{"compound": "Na2CaP2S6·8H2O", "space_group": "C2/c", "system": "(10-1) surface, ending in 4 H over S", "method": "r2SCAN+rVV10", "cleavage energy [meV/Å²]": 35.4, "tensile surface stress averaged over directions [N/m]": 0.4}
{"compound": "MgCdTe2", "space_group": "Pmn21", "system": "F on Te's site, site 2a at 0 0.08 0.37, in the growth that favours it most", "method": "r2SCAN+rVV10 with HSE06 band edges", "formation energy with Fermi level at valence band top (charge +1) [eV]": 0.69, "formation energy with Fermi level at valence band top (charge -1) [eV]": 3.76}
{"compound": "NbₓAl₁₋ₓB₂ (x = 0.25)", "space_group": "No. 191", "system": "configurationally random alloy", "method": "r2SCAN", "mean nearest neighbour distances (Nb–B) [Å]": 2.44, "mean nearest neighbour distances (Al–B) [Å]": 2.40}
{"compound": "Y2ScN3", "space_group": "P-3m1", "system": "interstitial Y", "method": "DD-RSH-CAM", "remark": "further charges may be stable", "transition level above valence band (+3/+2) [eV]": 0.99, "transition level below conduction band (+3/+2) [eV]": 0.00, "transition level above valence band (+2/+1) [eV]": 0.99, "transition level below conduction band (+2/+1) [eV]": 0.00, "transition level above valence band (+1/0) [eV]": 0.99, "transition level below conduction band (+1/0) [eV]": 0.00}
{"compound": "β-strontium carbodiimide", "system": "substitutional lithium on the strontium site", "method": "r2SCAN with HSE06 band edges", "remark": "further charges may be stable", "unpaired electrons (charge 0)": 1, "unpaired electrons (charge -1)": 0.00}
{"compound": "Na₃Mn₂SbO₆(1 0 1̄) surface", "space_group": "No. 12", "system": "outermost layer O, subsurface Na₃Mn₂SbO₄, from the bulk band edges", "method": "HSE06", "electron affinity [eV]": 1.9}
{"compound": "LiVI₄", "space_group": "No. 2", "method": "r2SCAN+U+rVV10", "magnetisation [T]": 0.12}
{"compound": "La2MgRhO6", "space_group": "P21/c", "system": "(001) surface, ending in La2O2 over 2 O and, on the other side, ending in 2 O over MgRh", "method": "r2SCAN", "mean surface energy [J/m²]": 1.45, "mean tensile surface stress averaged over directions [N/m]": 1.2}
{"compound": "Ba₃Y₄O₉(0001) surface", "space_group": "No. 155", "system": "outermost layer Y, subsurface 3 O, from the bulk band edges", "method": "HSE06", "electron affinity [eV]": -2.0}
{"compound": "strontium dioxide(0 0 1) surface", "space_group": "No. 139", "system": "outermost layer O, subsurface Sr, from the bulk band edges", "method": "HSE06", "ionization energy [eV]": 5.9}
{"compound": "Na₆MgS₄", "space_group": "No. 186", "system": "substitutional lithium on the magnesium site, in the growth regime where the defect forms most readily", "method": "r2SCAN with HSE06 band edges", "formation energy with Fermi level at valence band top (charge +1) [eV]": 0.34, "formation energy with Fermi level at valence band top (charge 0) [eV]": 0.77, "formation energy with Fermi level at valence band top (charge -1) [eV]": 2.00}
{"compound": "Ba₅CrN₅(0 0 1) surface", "space_group": "No. 12", "system": "outermost layer Ba, subsurface N", "method": "r2SCAN+rVV10", "work function [eV]": 2.4}
{"compound": "Ca₄SiN₄(0 0 1) surface", "space_group": "No. 14", "system": "outermost layer Ca, subsurface N, from the bulk band edges", "method": "HSE06", "ionization energy [eV]": 2.3}
{"compound": "ordered Ga₀.₅Al₀.₅P", "space_group": "No. 122", "system": "missing phosphorus atom", "method": "r2SCAN with HSE06 band edges", "remark": "further charges may be stable", "transition level above valence band (+3/+1) [eV]": 0.27, "transition level below conduction band (+3/+1) [eV]": 2.01, "transition level above valence band (+1/-1) [eV]": 1.45, "transition level below conduction band (+1/-1) [eV]": 0.83}
{"compound": "Cu₃Nb(PO₄)₄(0 1 1) surface", "space_group": "No. 6", "system": "outermost layer 2 O, subsurface P", "method": "r2SCAN", "work function [eV]": 8.1}
{"compound": "3C-carborundum", "system": "complex of substitutional nitrogen on the carbon site and substitutional oxygen on the carbon site", "method": "HSE06", "net spin moment (charge +3) [μB]": 0, "net spin moment (charge +2) [μB]": 1, "net spin moment (charge +1) [μB]": 0}